| compound | case | theory | remark | result |
|---|---|---|---|---|
| pyridine adsorbed on hydroxylated monoclinic ZrO2(001), with 7.5 bridging OH per nm² | coverage 0.93 per nm², intact | RPBE-D3//r2SCAN+rVV10 | not checked against measurements | adsorption energy (negative if bound) -0.78 eV |
| MeOH adsorbed on fluorinated MgO(111), with 13.1 bridging F per nm² | coverage 1.09 per nm², intact | RPBE-D3//r2SCAN+rVV10 | not checked against measurements | adsorption energy (negative if bound) -0.18 eV |
| atomic Cl on Si-terminated Mo$_3$Si(110) with 14.8 Si per nm² preadsorbed | slab area 1.35 × 10⁻¹⁴ cm² per cell | optB88-vdW//rev-vdW-DF2 | the same calculation in rev-vdW-DF2 missed its lab check on clean surfaces; the surface itself rearranges; the layer rearranges into a higher form than its reference, and a lower one may exist; the layer has a lower arrangement that the search missed | adsorption energy E$_{ads}$ (negative = bound) -3.69 eV; change in adsorption energy relative to the clean surface (positive = weaker binding) -0.38 eV |
| (CH$_3$)$_3$CNH$_2$ on Ru(0001) precovered with C5HF6O2 (hfac) at 1.3 per nm² | 1.59 nm² cell, hfac: hexafluoroacetylacetonate | rev-vdW-DF2 | this method missed its lab check on clean surfaces | adsorption energy E$_{ads}$ (negative = bound) -2.07 eV |
| ClF3 adsorbed on fluorinated bixbyite Y2O3(111), with 3.1 bridging F per nm² | coverage 0.52 per nm², intact | r2SCAN+rVV10 | not checked against measurements; at best metastable, as a reacted form is lower in r2SCAN+rVV10 | adsorption energy (negative if bound) -2.21 eV |
| CoCp(CO)2 adsorbed on fluorinated bixbyite In2O3(111), with 3.4 bridging F per nm² | molecular adsorption, coverage 0.56 nm⁻² | RPBE-D3//r2SCAN+rVV10 | not checked against measurements | adsorption energy (negative if bound) -0.74 eV |
| Rh(EtCp)(cod) adsorbed on Rh(100) | cod: 1,5-cyclooctadiene | r2SCAN+rVV10//rev-vdW-DF2 | the same calculation in rev-vdW-DF2 missed its lab check; an adsorbed state has a lower form, perhaps behind a barrier | adsorption energy E$_{ads}$ (negative = bound) -2.43 eV; formation energy relative to Rh(s), CH$_4$(g) and H$_2$(g) 14.43 eV |
| Si3H8 adsorbed on Si-terminated NbSi2(10-12) precovered with 3.9 N(CH3)2 per nm² | 1.53 nm² cell | RPBE//rev-vdW-DF2 | the same calculation in rev-vdW-DF2 missed its lab check on clean surfaces; an adsorbed state may be short-lived; it may split as it lands | adsorption energy E$_{ads}$ (negative = bound) 0.40 eV |
| Ni(iPr-dad)2 adsorbed on Ni/Si-terminated NiSi(111) precovered with 3.9 I per nm² | 1.54 nm² cell, iPr-dad: 1,4-diisopropyl-1,4-diazabutadiene | r2SCAN+rVV10//rev-vdW-DF2 | the same calculation in rev-vdW-DF2 missed its lab check on clean surfaces | adsorption energy E$_{ads}$ (negative = bound) -1.30 eV |
| SiH3(NMe2) adsorbed on α-quartz SiO2(10-10) with 7.6 vicinal silanols per nm² | coverage 0.76 per nm², intact | HSE06-D3//r2SCAN+rVV10 | the same calculation in r2SCAN+rVV10 missed its lab check | adsorption energy (negative if bound) -0.77 eV |
| GeH$_4$ adsorbed on bare rutile-phase TiO$_2$(110) | molecular adsorption, coverage 0.87 nm⁻² | rev-vdW-DF2//r2SCAN+rVV10 | not checked against measurements; depends on the slab's thickness; at best metastable, as a reacted form is lower in r2SCAN+rVV10 | adsorption energy (negative if bound) -0.39 eV |
| SiH$_3$CH$_3$ at Si-terminated MoSi$_2$(112) (tetragonal polymorph) precovered by 6.5 CH$_3$ per nm² | slab area 1.24 × 10⁻¹⁴ cm² per cell | r2SCAN+rVV10//rev-vdW-DF2 | the same calculation in rev-vdW-DF2 missed its lab check on clean surfaces; the surface itself rearranges; the layer rearranges into a lower form than its reference; may include a further rebuilding of the surface | adsorption energy E$_{ads}$ (negative = bound) -0.24 eV; change in adsorption energy relative to the clean surface (positive = weaker binding) 0.08 eV |
| atomic Cl adsorbed on Ru/Si-terminated CsCl-type RuSi(110) precovered with 13.4 O per nm² | 0.97 nm² cell | optB88-vdW//rev-vdW-DF2 | the same calculation in rev-vdW-DF2 missed its lab check on clean surfaces; the surface itself rearranges; the layer rearranges into a higher form than its reference, and a lower one may exist; an adsorbed state may be short-lived; the layer has a lower arrangement that the search missed; may include a further rebuilding of the surface | adsorption energy E$_{ads}$ (negative = bound) -2.96 eV; change in adsorption energy relative to the clean surface (positive = weaker binding) 0.03 eV |
| BMe3 adsorbed on bare monoclinic HfO2(-111) | molecular adsorption, coverage 0.76 nm⁻² | rev-vdW-DF2//r2SCAN+rVV10 | not checked against measurements | adsorption energy (negative if bound) -1.06 eV |
| NF$_3$ at the CH$_3$-terminated Si(111) surface, one CH$_3$ per topmost Si | molecular adsorption, coverage 0.87 nm⁻² | RPBE-D3//r2SCAN+rVV10 | not checked against measurements | adsorption energy (negative if bound) -0.08 eV |
| chd adsorbed on Mo(110) precovered with 3.6 PF$_3$ per nm² | 1.12 nm² cell, chd: 1,3-cyclohexadiene | RPBE//rev-vdW-DF2 | the same calculation in rev-vdW-DF2 missed its lab check on clean surfaces | adsorption energy E$_{ads}$ (negative = bound) -0.60 eV; change in adsorption energy relative to the clean surface (positive = weaker binding) 0.40 eV |
| SiH$_2$Cl$_2$ on AlN(0001) covered by F at three-quarters of a monolayer, counted per top Al atom | molecular adsorption, coverage 1.00 nm⁻² | r2SCAN+rVV10 | not checked against measurements; the slab has an unscreened polarization field; at best metastable, as a reacted form is lower in r2SCAN+rVV10; a bond of the surface opens | adsorption energy (negative if bound) -1.59 eV |
| AlI$_3$ adsorbed on aluminum-terminated Al$_3$Ti(110) after deposition of 17.1 at./nm² of aluminum | slab area 1.4 × 10⁻¹⁴ cm² per cell | optB88-vdW//rev-vdW-DF2 | the same calculation in rev-vdW-DF2 missed its lab check on clean surfaces; the surface itself rearranges | adsorption energy E$_{ads}$ (negative = bound) -1.67 eV |
| Pt(MeCp)Me3 adsorbed on θ-TaN(0001), with a full layer of NH in the places of the next N | molecular adsorption, coverage 1.12 nm⁻² | vdW-DF2 | not checked against measurements; an idealized termination | adsorption energy (negative if bound) -0.63 eV |
| CoCp2 adsorbed on W(110), with half a layer of O in threefold hollows (2×1) | molecular adsorption, coverage 0.88 nm⁻² | r2SCAN+rVV10 | not checked against measurements | adsorption energy (negative if bound) -1.33 eV |
| NH3 adsorbed on Ir(111) precovered with 9.7 O per nm² | 1.03 nm² cell | rev-vdW-DF2 | this method missed its lab check on clean surfaces; the layer rearranges into a higher form than its reference, and a lower one may exist; the search may have missed a lower arrangement of the layer | adsorption energy E$_{ads}$ (negative = bound) -1.19 eV; change in adsorption energy relative to the clean surface (positive = weaker binding) 0.12 eV |
| AlH(N(CH$_3$)$_2$)2 on the Al-terminated NiAl(100) surface | - | optB88-vdW//rev-vdW-DF2 | the same calculation in rev-vdW-DF2 missed its lab check | adsorption energy E$_{ads}$ (negative = bound) -3.53 eV; energy of formation from Al(s), CH$_4$(g), NH$_3$(g) and H$_2$(g) -0.16 eV |
| Co(iPr-dad)2 adsorbed on Co/Si-terminated CoSi2(110) | iPr-dad: 1,4-diisopropyl-1,4-diazabutadiene | r2SCAN+rVV10//rev-vdW-DF2 | the same calculation in rev-vdW-DF2 missed its lab check | adsorption energy E$_{ads}$ (negative = bound) -1.74 eV; energy of formation from Co(s), CH$_4$(g), NH$_3$(g) and H$_2$(g) 16.11 eV |
| atomic Cl adsorbed on Al-terminated θ-CuAl2(001) precovered with 6.2 C2H5 per nm² | slab area 1.46 × 10⁻¹⁴ cm² per cell | RPBE//rev-vdW-DF2 | the same calculation in rev-vdW-DF2 missed its lab check on clean surfaces; the surface itself rearranges; the layer has a lower arrangement that the search missed | adsorption energy E$_{ads}$ (negative = bound) -2.44 eV; change in adsorption energy relative to the clean surface (positive = weaker binding) 1.14 eV |
| CH$_3$OH adsorbed on HfN(100) exposing both Hf and N atoms | - | RPBE//rev-vdW-DF2 | the same calculation in rev-vdW-DF2 missed its lab check | adsorption energy E$_{ads}$ (negative = bound) -0.30 eV; ΔE$_f$ (vs. CH$_4$(g), H$_2$O(g), H$_2$(g)) 0.98 eV |
| CH$_3$ adsorption on CoAl(110) terminated by both Al and Co, bearing 6.6 preadsorbed CH$_3$ per nm² | slab area 0.91 × 10⁻¹⁴ cm² per cell | rev-vdW-DF2 | this method missed its lab check on clean surfaces | adsorption energy E$_{ads}$ (negative = bound) -1.49 eV; change in adsorption energy relative to the clean surface (positive = weaker binding) 0.81 eV |
| TaCl$_5$ adsorbed on single-layer WSe$_2$ without a substrate | molecular adsorption, coverage 0.66 nm⁻² | r2SCAN+rVV10 in VASP | not checked against measurements | adsorption energy (negative if bound) -0.47 eV |
| SiMe3Cl adsorbed on GaN(10-10), with one NH2 on each top Ga and one H on each top N | molecular adsorption, coverage 1.01 nm⁻² | RPBE-D3//r2SCAN+rVV10 | not checked against measurements | adsorption energy (negative if bound) -0.46 eV |
| ZrCp(NMe2)3 adsorbed on Si0.5Ge0.5(100), with OH on each dimer's Si and H on its Ge, on alternate sides of the row | molecular adsorption, coverage 0.82 nm⁻² | rev-vdW-DF2//r2SCAN+rVV10 | not checked against measurements; one random arrangement of the alloy; at best metastable, as a reacted form is lower in r2SCAN+rVV10 | adsorption energy (negative if bound) -0.89 eV |
| cyclo[CH2CH2CH2CH2CH2CH2CH2CH2] adsorbed on Al/Cu-terminated η2-CuAl(001) (axes b < c < a) | - | RPBE//rev-vdW-DF2 | the same calculation in rev-vdW-DF2 missed its lab check | adsorption energy E$_{ads}$ (negative = bound) 0.29 eV; formation energy relative to CH$_4$(g) and H$_2$(g) 7.09 eV |
| ZnEt2 adsorbed on β-Si3N4(10-10) with 4.5 NH2 and 4.5 NH per nm² | molecular adsorption, coverage 0.76 nm⁻² | RPBE-D3//r2SCAN+rVV10 | not checked against measurements | adsorption energy (negative if bound) -1.03 eV |
| H$_2$ on Ni-terminated δ-Ni$_2$Si(100) (b < a < c setting) with 2.9 PF$_3$ nm⁻² preadsorbed | slab area 1.05 × 10⁻¹⁴ cm² per cell | optB88-vdW//rev-vdW-DF2 | the same calculation in rev-vdW-DF2 missed its lab check on clean surfaces | adsorption energy E$_{ads}$ (negative = bound) -0.56 eV; change in adsorption energy relative to the clean surface (positive = weaker binding) -0.04 eV |